First-principles data

amorphous TiO2 with 4.1 OH per nm², reaction O-[C5H13O2Si]* + MoO2Cl2 → O-MoOCl2(O[C5H13O2Si])* at a full inhibitor layer of trimethoxy(propyl)silane (bound by Si(nPr)(OMe)3 + H* → SiC5H13O2* + CH4O; 2.0 per nm²), 1.46 nm² cell, gas at 10 Pa; transition-state theory on r2SCAN+rVV10 (remark: not checked against measurements; an unconfirmed saddle; one patch of a glass that a learned potential made; the product can fall back, so it assumes a further step that takes 1 s; with estimated vibrations); log10 of the net rate per site in s⁻¹, ignoring competing reactions (250 °C): -8.6; log10 of the net rate per site in s⁻¹, ignoring competing reactions (400 °C): -9.8; log10 of the net rate per site in s⁻¹, ignoring competing reactions (550 °C): -10.5
bare Ru(0001), reaction BuPO3H2 → O2P(OH)Bu* + H* (by O-H scission; BuPO3H2 = butylphosphonic acid), 1.01 nm² cell, gas at 10 Pa; transition-state theory on optB88-vdW//r2SCAN+rVV10 (remark: r2SCAN+rVV10 missed its lab check on sticking probabilities); log10 of the net rate per site in s⁻¹, ignoring competing reactions (150 °C): 4.3; log10 of the net rate per site in s⁻¹, ignoring competing reactions (250 °C): 4.3; log10 of the net rate per site in s⁻¹, ignoring competing reactions (350 °C): 4.3; log10 of the net rate per site in s⁻¹, ignoring competing reactions (450 °C): 4.2
amorphous HfO2 with 6.7 OH per nm², reaction MoO2Cl2 → MoO2Cl* + Cl* at a full inhibitor layer of acetylacetone (enol) (bound by Hacac + OH* → C5H7O2* + H2O; 3.3 per nm²), less one molecule per cell,, 1.19 nm² cell, gas at 10 Pa; transition-state theory on HSE06-D3(BJ)//r2SCAN+rVV10 (remark: not checked against measurements; from a constrained structure, not a true saddle; one patch of a glass that a learned potential made; the product can fall back, so it assumes a further step that takes 1 s; the top may be a constrained point on the way into the layer; with estimated vibrations); log10 of the net rate per site in s⁻¹, ignoring competing reactions (250 °C): -1.5; log10 of the net rate per site in s⁻¹, ignoring competing reactions (400 °C): -3.2; log10 of the net rate per site in s⁻¹, ignoring competing reactions (550 °C): -5.1
clean W(110), reaction [C5H14NSi]* + MoCp2H2 → H* + [C5H14NSi]MoH(C5H5)2* (MoCp2H2 = bis(cyclopentadienyl)dihydridomolybdenum) at a full inhibitor layer of (dimethylamino)trimethylsilane (bound by SiMe3(NMe2) → SiC5H14N* + ½ H2; 2.0 per nm²), 1.48 nm² slab cell, gas phase at 10 Pa; transition-state theory on optB88-vdW//r2SCAN+rVV10 (remark: not checked against measurements; a structure isn't fully relaxed; from a constrained structure, not a true saddle; the final products' energy is unknown; with estimated vibrations); log10 of the net rate per site in s⁻¹, ignoring competing reactions (150 °C): -43.2; log10 of the net rate per site in s⁻¹, ignoring competing reactions (250 °C): -35.1; log10 of the net rate per site in s⁻¹, ignoring competing reactions (350 °C): -29.7
clean Mo(110), reaction SiH2(NEt2)2 → SiH(NEt2)2* + H* (SiH2(NEt2)2 = bis(diethylamino)silane), 1.12 nm² slab cell, gas phase at 10 Pa; transition-state theory on optB88-vdW//r2SCAN+rVV10 (remark: r2SCAN+rVV10 missed its lab check on sticking probabilities; an upper limit; crowded by its periodic images; no saddle was found); log10 of the net rate per site in s⁻¹, ignoring competing reactions (150 °C): 4.3; log10 of the net rate per site in s⁻¹, ignoring competing reactions (250 °C): 4.2; log10 of the net rate per site in s⁻¹, ignoring competing reactions (350 °C): 4.2; log10 of the net rate per site in s⁻¹, ignoring competing reactions (450 °C): 4.2
non-crystalline Si3N4 with 4.3 surface NH2 and 4.3 surface NH per square nanometer, reaction N-H* + Hf(OtBu)4 → N-Hf(OtBu)3* + tBuOH (Hf(OtBu)4 = tetrakis(tert-butoxo)hafnium) at a full inhibitor layer of acetylacetone (enol) (bound by Hacac + NH2* → C5H7O2* + NH3; 3.4 per nm²), 1.16 nm² slab cell, gas phase at 10 Pa; transition-state theory on ωB97M-V//r2SCAN+rVV10 (remark: not checked against measurements; crowded by its periodic images; from a constrained structure, not a true saddle; its edge-sharing tetrahedra may be unusually reactive; one patch of a glass that a learned potential made; other bonds change too; the final products' energy is unknown; the slab has a lower form; with estimated vibrations); log10 of the net rate per site in s⁻¹, ignoring competing reactions (150 °C): -86.7; log10 of the net rate per site in s⁻¹, ignoring competing reactions (250 °C): -71.4; log10 of the net rate per site in s⁻¹, ignoring competing reactions (350 °C): -61.1
Ge(100)-2×1:H, with a single H on every dimer atom, reaction Ge-H* + BCl3 → Ge-Cl* + BHCl2, 1.28 nm² slab cell, gas phase at 10 Pa; transition-state theory on HSE06-D3(BJ)//r2SCAN+rVV10 (remark: r2SCAN+rVV10 missed its lab check on sticking probabilities); log10 of the net rate per site in s⁻¹, ignoring competing reactions (150 °C): -1.1; log10 of the net rate per site in s⁻¹, ignoring competing reactions (250 °C): -0.8; log10 of the net rate per site in s⁻¹, ignoring competing reactions (350 °C): -0.6; log10 of the net rate per site in s⁻¹, ignoring competing reactions (450 °C): -0.4
amorphous SiO2 film surface with an areal OH density of 4.1/nm², reaction O-H* + Ru(C6H6)(chd) → O-Ru(C6H6)(chd·H)* (Ru(C6H6)(chd) = (benzene)(1,3-cyclohexadiene)ruthenium) at a full inhibitor layer of acetic acid (bound by AcOH + OH* → C2H3O2* + H2O; 3.4 per nm²), 1.45 nm² slab cell, gas phase at 10 Pa; transition-state theory on rev-vdW-DF2//r2SCAN+rVV10 (remark: not checked against measurements; a spectator ligand has slipped on or left its metal; one patch of a glass that a learned potential made; the product can fall back, so it assumes a further step that takes 1 s; the slab has a lower form; with estimated vibrations); log10 of the net rate per site in s⁻¹, ignoring competing reactions (150 °C): -25.7; log10 of the net rate per site in s⁻¹, ignoring competing reactions (250 °C): -23.6; log10 of the net rate per site in s⁻¹, ignoring competing reactions (350 °C): -22.2